[GGA-PBEsol] Cu₃TeS₃Cl [R3m, #160], biaxially strained by +1% in the (0001) plane (remark: doubtful): effective mass of electrons = 0.35 m0
[GGA-PBE] Ga₃InN₄ [Pm, #6], uniaxial strain ε = -2% along [010] (remark: without LO-TO splitting): top zone-centre optical mode = 670 cm⁻¹
[optB86b-vdW] HgBa [Pm-3m, #221], biaxially strained by +2% in the (001) plane (remark: doubtful): total energy per atom referenced to zero strain = 4.415 meV/atom
[GGA-PBEsol] Pd₂SbHg [Fm-3m, #225] (remark: doubtful: it includes the strain energy of another functional's geometry): E_f = -0.25 eV per atom
[HSE06@PBE] CdSeMoO6, sheet, +1.5% biaxial strain in its plane: ionization energy = 9.65 eV
[revTPSS] cubic antiperovskite MgCNi₃: DOS within ~0.2 eV of EF = 0.856 states/eV per atom
[GGA-PBE] Al₅CoMoTi [P4/mmm, #123], uniaxial strain ε = +1.5% along [100]: DOS within ~0.2 eV of EF = 0.722 states/eV per atom, total energy per atom referenced to zero strain = 0.498 meV/atom, stress along the uniaxial loading direction (positive for tension) = 1.067 GPa
[HSE06@PBE] zirconium disulfide (ZrS₂), sheet, biaxial in-plane strain ε = +2%: computed smallest valence-to-conduction band gap at the same k-point = 2.926 eV